| Formula | Symmetry | Theory | Result |
|---|---|---|---|
| BaAu2P4 | Fddd, no. 70 | r²SCAN | net magnetization 0.00 μ_B/atom |
| IrCuAl2 | P4/mmm, no. 123 | r2SCAN+rVV10 | bulk modulus K 190 GPa |